TiGeO4 (F-43m), at the lattice parameters of SiGeO4 by LAK => computed bandgap 5.41 eV
Hf2CSi (R-3m), under +1.12% shear between [11-20] and [0001] by PBE => computed bandgap 0.00 eV
ZrHfO4 (P-4m2), ε_biax = -1.5% in the (001) plane by TPSS => computed bandgap 4.49 eV
B-Nb2O5 by PBEsol => computed bandgap 2.50 eV; vs observed: Nb2O5 (phase not stated): band gap 3.4 eV (approximate)